Task: estimate the WC result for BiRu2LaO6 (R32, rhombohedral).
Answer: N(E) within ~0.2 eV of EF 0.526 states/eV per atom, degree of spin polarisation around EF -66.69 % and max. atomic spin moment ms 0.575 μB

Task: estimate the GFN1-xTB (tight binding) result for PbGe5C2 (P3m1) (at 4 GPa).
Answer: N(E) within ~0.2 eV of EF 0.178 states/eV per atom

Task: estimate the DFT-PBE result for copper (Cmcm, orthorhombic).
Answer: N(E) within ~0.2 eV of EF 0.300 states/eV per atom and ⟨vF⟩ 10.11 10⁵ m/s

Q: What does DFT (LDA) give for zinc silicon nitride (P-6m2, hexagonal)?
A: The N(E) within ~0.2 eV of EF is 0.377 states/eV per atom and the ⟨vF⟩ is 3.567 10⁵ m/s.

Q: What does SCAN give for InGaSe2 (P4/mmm) (+3% biaxial strain in the (001) plane)?
A: The N(E) within ~0.2 eV of EF is 0.383 states/eV per atom and the mean biaxial stress (tension positive) is 1.957 GPa.

Task: estimate the DFT-PBE result for AgMnAl2 (P4/mmm, tetragonal).
Answer: N(E) within ~0.2 eV of EF 0.458 states/eV per atom, ⟨vF⟩ 4.059 10⁵ m/s, degree of spin polarisation around EF -11.41 % and max. atomic spin moment ms 2.079 μB

Task: estimate the r2SCAN+rVV10 result for WTiS2Te2 (P-6m2, hexagonal) (under an applied pressure of 1 GPa).
Answer: N(E) within ~0.2 eV of EF 0.707 states/eV per atom

Task: estimate the DFT (LDA) result for Ag2La (P6/mmm, hexagonal) (fixed LaZn2 cell).
Answer: N(E) within ~0.2 eV of EF 0.795 states/eV per atom and ⟨vF⟩ 4.305 10⁵ m/s

Task: estimate the DFT (LDA) result for NbTiBa2O6 (P4/mmm, tetragonal) ((001)-plane biaxial strain: +1%).
Answer: N(E) within ~0.2 eV of EF 0.215 states/eV per atom, strain energy 3.296 meV atom⁻¹ and mean biaxial stress (tension positive) 3.956 GPa

Task: estimate the vdW-DF2 result for Sn6SiC3 (R3m).
Answer: N(E) within ~0.2 eV of EF 0.452 states/eV per atom

Q: What does LAK give for Ni2PdRuGe4 (Pm, monoclinic) ((001)-plane biaxial strain: +1.5%)?
A: The N(E) within ~0.2 eV of EF is 0.341 states/eV per atom.

Q: What does DFT-PBE give for corundum vanadium(III) oxide (R-3c, rhombohedral) (strained +4.5% in shear between [11-20] and [1-100]) (remark: doubtful)?
A: The N(E) within ~0.2 eV of EF is 0.284 states/eV per atom and the degree of spin polarisation around EF is 37.30 %.

Q: What does rVV10+SOC give for AuTh (Cmcm, orthorhombic) ((001)-plane biaxial strain: +1.5%, cell clamped out of plane)?
A: The N(E) within ~0.2 eV of EF is 1.134 states/eV per atom and the ⟨vF⟩ is 2.880 10⁵ m/s.

Experiment gives FeCo (Pm-3m) an ordered moment of 2.9 μB (for Fe, ordered alloy, neutron diffraction and magnetometer).
Q: What does DFT-PBE give for FeCo (R-3m, rhombohedral)?
A: The N(E) within ~0.2 eV of EF is 1.094 states/eV per atom, the ⟨vF⟩ is 2.868 10⁵ m/s, the degree of spin polarisation around EF is -64.70 %, the max. atomic spin moment ms is 2.525 μB and the E − E(Cmmm) is 34.35 meV atom⁻¹.

Q: What does DFT-PBEsol give for CdTi (P4/nmm, tetragonal)?
A: The N(E) within ~0.2 eV of EF is 0.612 states/eV per atom and the ⟨vF⟩ is 3.566 10⁵ m/s.

Task: estimate the rSCAN result for Cd3SSeTe (P3m1, trigonal).
Answer: N(E) within ~0.2 eV of EF 0.155 states/eV per atom

Q: What does LAK give for Ga5Pb3 (C222, orthorhombic)?
A: The N(E) within ~0.2 eV of EF is 0.409 states/eV per atom.

Task: estimate the DFT-PBE result for C15 LaMg2 (Fd-3m, cubic).
Answer: N(E) within ~0.2 eV of EF 0.954 states/eV per atom

Task: estimate the TPSS result for Co3PtGe2Si2 (Pm, monoclinic) (uniaxial strain ε = +1% along [001]).
Answer: N(E) within ~0.2 eV of EF 0.366 states/eV per atom

Q: What does rVV10 give for hcp silver ((11-20)-plane biaxial strain: +1.5%, cell clamped out of plane)?
A: The N(E) within ~0.2 eV of EF is 0.295 states/eV per atom, the ⟨vF⟩ is 13.31 10⁵ m/s, the strain energy is 5.062 meV atom⁻¹ and the mean biaxial stress (tension positive) is 2.842 GPa.

Q: What does DFT-r2SCAN give for Sn5Ge3 (Cm) (+3% uniaxial strain along [010])?
A: The N(E) within ~0.2 eV of EF is 0.060 states/eV per atom, the strain energy is 6.370 meV atom⁻¹ and the uniaxial stress σ (positive in tension) is 2.271 GPa.

Task: estimate the DFT-PBEsol result for CoNiGeSi (Pmn21) (-3.6% biaxial strain in the (001) plane, other dimensions held).
Answer: N(E) within ~0.2 eV of EF 0.361 states/eV per atom

Task: estimate the DFT-PBE result for HfZrNb2N4 (Pmmm) (+2.25% biaxial strain in the (100) plane).
Answer: N(E) within ~0.2 eV of EF 0.460 states/eV per atom, strain energy 14.40 meV atom⁻¹ and mean biaxial stress (tension positive) 9.659 GPa

Task: estimate the optB88-vdW result for an isolated sheet of ReMoS4 (ε_biax = +2% in plane).
Answer: N(E) within ~0.2 eV of EF 0.563 states/eV per atom, strain energy 5.994 meV atom⁻¹ and mean in-plane stress (σxx + σyy)/2 (negative in compression) 1.565 N/m